gaseous La(SiMe3)Cl2⁻, doublet, rearranged, anion of: dichloro(trimethylsilyl)lanthanum | ωB97X-D3(BJ) | La–Si separation: 3.070 Å | shortest La–Cl interatomic distance: 2.667 Å